Computed values

formula; system; theory; remark; result
OH-terminated α-cristobalite SiO2(101) with 4.9 OH nm⁻² as single silanols; "reaction La-O-H* + GaMe3 → La-O-GaMe2* + CH4 (next cycle's ligand exchange; following O-H* + LaCp3 → O-La(C5H5)2* + CpH and then O-La(C5H5)2* + H2O → O-La(C5H5)(OH)* + CpH and then O-La(C5H5)(OH)* + H2O → O-La(OH)2* + CpH; the grafted La is bonded to two O and two OH of the surface), in-plane supercell area of 1.63 nm²"; rev-vdW-DF2//r2SCAN+rVV10; "not checked against measurements; the starting surface has a lower form"; "energy of adsorption of the unreacted species (exothermic taken as negative) -1.16 eV; energy of the separated products relative to the separated reactants -1.11 eV; energy of reaction ΔEr at the most favourable site studied (reactants and products both separated) -1.26 eV; ΔE (separated reactants → adsorbed products, before desorption) -1.19 eV; energy change on desorption of the product molecule (adsorbed → gas) 0.08 eV"
Si(111) with a single hydrogen atom chemisorbed on each first-layer silicon atom; "etch step (*Si)SiBr3 + HBr(g) → *SiH + SiBr4(g) (HBr breaking the last Si-Si back bond; once the site has reacted with 2 HBr), simulation cell of 1.15 nm²"; HSE06-D3(BJ)//r2SCAN+rVV10; not checked against measurements; adsorption energy of the pre-reaction complex (negative if exothermic) -0.27 eV